Calculated properties

formula; symmetry; theory; remark; formation energy [eV per atom]; lab value
CrRuTaZr; P4mm; WC; -; -0.2; -
GaIn5P6; P3m1; LDA; doubtful: it includes the strain energy of another functional's geometry; -0.2; -
AlAuS2; I-42d; r2SCAN; -; -0.7; -
B4Sc3; Immm; rSCAN; doubtful: it includes the strain energy of another functional's geometry; -0.7; -
Hf3Rh; Fm-3m; PBEsol; -; -0.2; -
Pd2PtSc3; P4/mmm; HSE06; -; -1.2; -
HgSeTe3Zn3; P3m1; PBEsol+D3; -; -0.2; -
Ca2CdO3; Immm; PBEsol; -; -2.1; -
Zr2GaSi2; C2/c; LDA; doubtful: it includes the strain energy of another functional's geometry; -0.8; -
SnGe4; R3m; PET-OMat-S (machine-learned potential); -; 0.0; -
AuAg; P4/nmm; LDA; -; 0.0; Ag0.5Au0.5 (alloy, Fm-3m): formation enthalpy -0.95 kcal/mol (solid solution)
ordered SnSe0.8Te0.2; Immm; PET-OMat-S (machine-learned potential); -; -0.4; -
L12 HfPt3; Pm-3m; r2SCAN; -; -1.1; HfPt3 (P63/mmc): formation enthalpy -513 kJ/mol, or -1.33 eV/atom (298 K)
CdGePSb; I212121; PBEsol; -; 0.0; -
GaGeSi2; Cm; r2SCAN; -; 0.3; -
O8Pd4Sr; R-3m; HSE06; -; -0.6; -
Ga2GeO6Zn; P-3m1; LDA; doubtful: it includes the strain energy of another functional's geometry; -1.8; -
In3Al2N3As2; R3m; r2SCAN; -; -0.2; -
As2MgO6; P-31m; r2SCAN-L; -; -1.7; -
Cu4Nb; I4/m; PET-OMat-S (machine-learned potential); -; 0.1; -
At8Be3Zn; C2; r2SCAN+rVV10; doubtful: it includes the strain energy of another functional's geometry; -0.6; -
La3FeSb; P4mm; HSE06; -; -0.3; -
I6Pb2Zn; C2/m; r2SCAN+rVV10; -; -0.9; -
MgPoTeZn; Cc; SCAN; doubtful: it includes the strain energy of another functional's geometry; -0.6; -